{"compound": "CH₂C_ad → CHC_ad + H_ad on δ-Ni₂Si (100) (Ni-terminated, axes b < a < c)", "method": "harmonic transition-state theory on optB88-vdW//rev-vdW-DF2", "remark": "the same calculation in rev-vdW-DF2 missed its lab check on barriers", "log10(k1/s⁻¹), forward step, T = 200 °C": 2.6, "log10(k1/s⁻¹), forward step, T = 300 °C": 4.6, "log10(k1/s⁻¹), forward step, T = 400 °C": 6.0, "log10 of the site-normalized backward rate constant in s⁻¹ at unit coverages, 300 °C": 8.0}
{"compound": "amorphous In-Ga-Zn-O (In:Ga:Zn = 2:1:1)", "system": "In atom (neighbours O at 2.13, 2.15, 2.21, 2.23, 2.27 and 2.37 Å; nearest metal Zn at 3.08 Å; 4.11 Å from the defect) at an O vacancy (charge +1; the missing O was bonded to 1 In, 1 Ga and 1 Zn; nearest metals Ga at 1.7 Å, In at 1.9 Å, Zn at 2.0 Å, Ga at 3.2 Å and Zn at 3.5 Å)", "method": "HSE06 on r2SCAN geometries", "remark": "not checked against measurements; a learned potential made the glass; this method's Ga and In couplings were 30 to 70% too small in two measured radicals; the isotropic part lacks core polarization; this form is never the stable one in HSE06", "a_iso(¹¹⁵In) [MHz]": 52.7, "smallest-magnitude principal value of the ¹¹⁵In hyperfine tensor [MHz]": 51.6, "middle eigenvalue of the In-115 hyperfine matrix (ordered by magnitude) [MHz]": 51.8, "¹¹⁵In hyperfine coupling tensor principal component (largest in magnitude) [MHz]": 54.7}
{"compound": "near-interface O vacancy in GeO₂/Ge(001)", "system": "0.6 Å into the amorphous GeO2 from interface 1, total charge 0, reaction: Ge-Ge + H2 → Ge-H + H-Ge", "method": "HSE06 hybrid DFT", "remark": "one path at one site in one model; the bonds that change differ from those named; may include a change elsewhere in the stack; not checked against measurements", "forward activation energy [eV]": 1.08, "barrier height for the reverse reaction [eV]": 1.87, "energy of the final state relative to the initial state [eV]": -0.79}
{"compound": "clean Ge(001)-(2×1) under +1.5% biaxial strain", "system": "reaction PH3(g) → PH2* + H* (dissociative adsorption) at the two atoms of one dimer (bare Ge and bare Ge), in-plane supercell area 2.64 nm²", "method": "r2SCAN+rVV10", "remark": "not checked against measurements", "ΔE_ads before reaction (negative if bound) [eV]": -1.04, "ΔE_rxn from the separated reactants to the product [eV]": -1.58}